Computed values

| Crystal | Symmetry | Case | Method | Result |
|---|---|---|---|---|
| FrICl2 | R-3m | - | r²SCAN | lattice constant a 6.451 Å; lattice constant c 12.52 Å |
| ordered Mg0.4Cd0.6Te | Cm, #8 | cadmium-site vanadium (site 1 of 2), 1 of 9 replaced | HSE06 | lattice constant a 7.956 Å; lattice constant b 22.96 Å; lattice constant c 4.614 Å; mean distance from the doped site to its 4 nearest neighbours 2.784 Å; change in volume per atom -0.447 % |
| Mg2Cd3Se2Te3 | Cm, #8 | - | r²SCAN | lattice constant a 14.86 Å; lattice constant b 4.480 Å; lattice constant c 10.94 Å |
| LaPdZn | P31m, #157 | lanthanum-site hafnium (Hf(La)), 1 of 9 replaced | r²SCAN | lattice constant a 7.429 Å; lattice constant c 3.999 Å; mean distance from the doped site to its 11 nearest neighbours 3.031 Å; change in volume per atom -2.510 % |
| HfZr2SSe5 | P3m1 | Br substituting for Se (site 3 of 5), 1 in 20 | r2SCAN+D3(BJ) | lattice constant a 3.747 Å; lattice constant c 18.42 Å; mean distance from the doped site to its 3 nearest neighbours 2.787 Å; change in volume per atom -0.209 % |
| Ba5Bi2P | P-1, #2 | - | r²SCAN | lattice constant a 8.122 Å; lattice constant b 9.288 Å; lattice constant c 10.36 Å |
| Al7P5As2 | Cm | Sn substituting for Al (site 6 of 7), 1 in 21 | r²SCAN | lattice constant a 17.07 Å; lattice constant b 3.937 Å; lattice constant c 9.592 Å; mean distance from the doped site to its 4 nearest neighbours 2.530 Å; change in volume per atom 0.782 % |
| Ni2CuAl4 | C2/m, #12 | nickel-site iron (Fe(Ni)) (site 2 of 2), Fe doping level: 25% | PBEsol | lattice constant a 4.111 Å; lattice constant b 4.112 Å; lattice constant c 21.48 Å; mean distance from the doped site to its 8 nearest neighbours 2.439 Å; change in volume per atom -0.568 % |
| TaFe4Zn | F-43m | - | r²SCAN | lattice constant a 6.734 Å |
| monoclinic silver carbonate | - | silver-site gallium (Ga(Ag)), 1 of 12 replaced | PBEsol | lattice constant a 3.217 Å; lattice constant b 9.601 Å; lattice constant c 4.874 Å; mean distance from the doped site to its 3 nearest neighbours 2.029 Å; change in volume per atom 0.912 % |
| L10 NiPt | - | nickel-site silver (Ag(Ni)), Ag doping level: 25% | r²SCAN | lattice constant a 2.729 Å; lattice constant c 3.743 Å; mean distance from the doped site to its 12 nearest neighbours 2.701 Å; change in volume per atom 6.211 % |
| ordered In0.5Ga0.5Sb | R3m, #160 | indium-site lead (Pb(In)) (site 2 of 2), 1 of 8 replaced | r²SCAN | lattice constant a 4.500 Å; lattice constant c 44.41 Å; mean distance from the doped site to its 4 nearest neighbours 2.926 Å; change in volume per atom 1.323 % |
| delafossite CuInO2 | R-3m | Ru substituting for Cu, 1 in 7 | r²SCAN | lattice constant a 3.291 Å; lattice constant c 17.55 Å; mean distance from the doped site to its 2 nearest neighbours 1.993 Å; change in volume per atom 0.350 % |
| K2HgGeI6 | R3, #146 | - | HSE06 | lattice constant a 8.310 Å; lattice constant c 24.54 Å |
| Sc2RhGa8 | Cmmm, #65 | scandium-site yttrium (Y(Sc)), 1 of 6 replaced | r²SCAN | lattice constant a 5.874 Å; lattice constant b 5.923 Å; lattice constant c 10.80 Å; mean distance from the doped site to its 12 nearest neighbours 2.963 Å; change in volume per atom 1.587 % |
| Sr3MgO | Pm-3m | - | r²SCAN | lattice constant a 5.305 Å |
| Ga3Al2As2Sb3 | I-4m2, #119 | gallium-site zinc (Zn(Ga)) (next to 4 Sb), 1 of 9 replaced | r²SCAN | lattice constant a 4.197 Å; lattice constant c 29.98 Å; mean distance from the doped site to its 4 nearest neighbours 2.597 Å; change in volume per atom -0.311 % |
| famatinite Cu3SbS4 | I-42m | N substituting for S, 25% N | r²SCAN | lattice constant a 5.147 Å; lattice constant c 10.39 Å; mean distance from the doped site to its 4 nearest neighbours 1.966 Å; change in volume per atom -11.14 % |
| Ti3TaAl4 | P4/mmm | Si substituting for Al (next to 4 Al and 8 Ti), 1 in 16 | r²SCAN | lattice constant a 2.807 Å; lattice constant c 16.29 Å; mean distance from the doped site to its 12 nearest neighbours 2.792 Å; change in volume per atom -0.762 % |
| Zr2Rh2In | P4/mbm, #127 | - | r²SCAN | lattice constant a 7.514 Å; lattice constant c 3.309 Å |
| WTi3C4 | I4/mmm | Re substituting for W, 1 in 4 | r²SCAN | lattice constant a 4.315 Å; lattice constant c 8.650 Å; mean distance from the doped site to its 6 nearest neighbours 2.172 Å; change in volume per atom -0.373 % |
| Cd3HgS3Se | Cm, #8 | - | HSE06 | lattice constant a 15.56 Å; lattice constant b 4.220 Å; lattice constant c 7.299 Å; density 5.593 g/cm³; mean distance to the nearest neighbour 2.564 Å; β of the conventional cell 117.9 ° |
| InAl3P2Sb2 | R3m, #160 | - | r²SCAN | lattice constant a 4.198 Å; lattice constant c 41.06 Å |
| In6Te2Se3S | P3m1, #156 | - | r2SCAN+D3(BJ) | lattice constant a 4.100 Å; lattice constant c 25.54 Å |
| MgGa2 | I4/mmm | Al substituting for Mg, 1 in 9 | r²SCAN | lattice constant a 3.020 Å; lattice constant c 11.95 Å; mean distance from the doped site to its 12 nearest neighbours 2.927 Å; change in volume per atom -0.865 % |
| Sr2SbSnAs | P-1, #2 | arsenic-site selenium (Se(As)), 1 of 6 replaced | r²SCAN | lattice constant a 4.610 Å; lattice constant b 6.967 Å; lattice constant c 11.24 Å; mean distance from the doped site to its 6 nearest neighbours 3.201 Å; change in volume per atom -0.336 % |
| Cu8In | I4/mmm | - | r²SCAN | lattice constant a 7.800 Å; lattice constant c 3.702 Å; density 9.191 g/cm³; mean distance to the nearest neighbour 2.502 Å; mean distance from Cu to its 12 nearest neighbours 2.599 Å |
| La2YLuO6 | P21/c, #14 | lanthanum-site strontium (Sr(La)), 1 of 8 replaced | PBEsol | lattice constant a 5.817 Å; lattice constant b 6.008 Å; lattice constant c 10.20 Å; mean distance from the doped site to its 6 nearest neighbours 2.642 Å; change in volume per atom 0.027 % |
| MgAl2TiO6 | R3, #146 | oxygen-site sulfur (S(O)) (site 1 of 2), 1 of 24 replaced | HSE06 | lattice constant a 4.966 Å; lattice constant c 13.47 Å; mean distance from the doped site to its 4 nearest neighbours 2.239 Å; change in volume per atom 4.042 % |
| Cs3RhF6 | R-3, #148 | cesium-site potassium (K(Cs)) (site 1 of 2), 1 of 9 replaced | PBEsol | lattice constant a 6.584 Å; lattice constant c 15.99 Å; mean distance from the doped site to its 6 nearest neighbours 2.568 Å; change in volume per atom -3.820 % |
| KAgO2 | Pmmm, #47 | - | r²SCAN | lattice constant a 2.984 Å; lattice constant b 3.576 Å; lattice constant c 5.868 Å |
| vanadium ditelluride | P-6m2, #187 | tellurium-site antimony (Sb(Te)) (site 1 of 4), Sb doping level: 4.17% | rVV10 | lattice constant a 3.681 Å; lattice constant c 27.04 Å; mean distance from the doped site to its 3 nearest neighbours 2.810 Å; change in volume per atom 0.113 % |